Calculated properties

RbHfF5 [Cmce] by r2SCAN -> theoretical density 5.71 g/cm³, energy relative to the most stable decomposition products -24 meV per atom, atomisation energy per atom 5.50 eV/atom
Mn4FeGa [Cm, No. 8] by r2SCAN -> theoretical density 7.09 g/cm³, energy relative to the most stable decomposition products 35 meV per atom, atomisation energy per atom 3.48 eV/atom, DOS at the Fermi level 0.42 per eV per atom
Sb2Se3 [P-31m, No. 162] by r2SCAN -> theoretical density 3.54 g/cm³, energy relative to the most stable decomposition products 105 meV per atom, atomisation energy per atom 2.72 eV/atom; vs experiment: Sb2Se3 (Pnma): density = 5.81 g/cm³ (300 K), cohesive energy = 2.82 eV per atom (heats of formation)
Ba7La16Cu4CoPt4O40 [P1, No. 1] by r²SCAN+U -> theoretical density 7.29 g/cm³, energy relative to the most stable decomposition products 38 meV per atom
YTa3N6 [Ia-3, No. 206] by r2SCAN -> theoretical density 9.55 g/cm³, energy relative to the most stable decomposition products 44 meV per atom, atomisation energy per atom 7.06 eV/atom
Zn16Si6BPO40 [Cm, No. 8], spin polarization neglected by r2SCAN -> theoretical density 3.69 g/cm³, atomisation energy per atom 4.54 eV/atom
Zn7TiTa8O28 [P1, No. 1] by r2SCAN -> theoretical density 7.21 g/cm³, energy relative to the most stable decomposition products 51 meV per atom, atomisation energy per atom 6.21 eV/atom
A15 Nb3Os [Pm-3n] by r2SCAN -> theoretical density 11.42 g/cm³, energy relative to the most stable decomposition products -60 meV per atom, atomisation energy per atom 7.16 eV/atom, DOS at the Fermi level 0.65 per eV per atom; vs experiment: density = 11.59 g/cm³
ordered BTe0.0625Se0.9375 [Cm, No. 8] by r²SCAN+D4 -> theoretical density 4.63 g/cm³, energy relative to the most stable decomposition products 32 meV per atom
GaSnSbO6 [P4_2nm, No. 102] by r2SCAN -> theoretical density 6.70 g/cm³, energy relative to the most stable decomposition products -6 meV per atom, atomisation energy per atom 4.68 eV/atom
RuIr3 [I4/mmm, No. 139] by r2SCAN -> theoretical density 20.07 g/cm³, energy relative to the most stable decomposition products 4 meV per atom, atomisation energy per atom 6.95 eV/atom, DOS at the Fermi level 0.83 per eV per atom
Ho2ZnSb4 [P-4m2] by r²SCAN+rVV10 -> theoretical density 8.17 g/cm³, energy relative to the most stable decomposition products 30 meV per atom, DOS at the Fermi level 0.30 per eV per atom
Ta4NiGa [P4/mcc, No. 124] by r2SCAN -> theoretical density 14.60 g/cm³, energy relative to the most stable decomposition products -6 meV per atom, atomisation energy per atom 6.84 eV/atom, DOS at the Fermi level 0.50 per eV per atom
HoFe3(BO3)4 [R32, No. 155] by r²SCAN+U -> theoretical density 4.74 g/cm³, energy relative to the most stable decomposition products 22 meV per atom
HfAl [Fm-3m] by r2SCAN -> theoretical density 8.17 g/cm³, atomisation energy per atom 4.75 eV/atom, DOS at the Fermi level 0.764 per eV per atom; vs experiment: HfAl (Bf type, Cmcm): density = 8.97 g/cm³ (powder, directly measured density)
BaThPd2P2 [P6_3/mmc, No. 194] by r2SCAN -> theoretical density 8.01 g/cm³, energy relative to the most stable decomposition products -38 meV per atom, atomisation energy per atom 5.12 eV/atom, DOS at the Fermi level 0.08 per eV per atom
AuSc7Mo12O48 [P1, No. 1] by r2SCAN -> theoretical density 3.29 g/cm³, energy relative to the most stable decomposition products 27 meV per atom, atomisation energy per atom 5.96 eV/atom
Ti5Si3C [P6_3/mcm, No. 193] by r2SCAN -> theoretical density 4.50 g/cm³, energy relative to the most stable decomposition products -9 meV per atom, atomisation energy per atom 5.88 eV/atom, DOS at the Fermi level 0.57 per eV per atom
UB12 [Fm-3m, No. 225] by r²SCAN+rVV10 -> theoretical density 5.93 g/cm³, energy relative to the most stable decomposition products -67 meV per atom, atomisation energy per atom 6.56 eV/atom, DOS at the Fermi level 0.25 per eV per atom; vs experiment: density = 5.85 g/cm³ (cubic, theoretical density)
YTe3 [Cmcm] by vdW-DF3-opt2 -> theoretical density 6.58 g/cm³, energy relative to the most stable decomposition products -21 meV per atom, DOS at the Fermi level 0.24 per eV per atom
NdPdCd [P-62m, No. 189] by r2SCAN -> theoretical density 8.78 g/cm³, energy relative to the most stable decomposition products -15 meV per atom, DOS at the Fermi level 0.69 per eV per atom
Ca2NiCoN2 [P4_2/mnm, No. 136] by r2SCAN -> theoretical density 4.25 g/cm³, energy relative to the most stable decomposition products 9 meV per atom, atomisation energy per atom 4.58 eV/atom, DOS at the Fermi level 0.23 per eV per atom
PbErCuSe3 [Pnma] by r2SCAN -> theoretical density 7.82 g/cm³, energy relative to the most stable decomposition products -7 meV per atom; vs experiment: PbErCuSe3 (orthorhombic): density = 7.884 g/cm³ (X-ray)
MgHgSn2P4 [I-4] by r2SCAN -> theoretical density 4.83 g/cm³, energy relative to the most stable decomposition products 36 meV per atom, atomisation energy per atom 2.99 eV/atom